Simulation summary

ordered Hf2.5Ti0.5Si2 in P4/m, tetragonal by MS2 (remark: doubtful: it includes the strain energy of another functional's geometry) => alloy formation enthalpy from the P4/mbm parent compounds Hf3Si2 and Ti3Si2 -0.349 meV/atom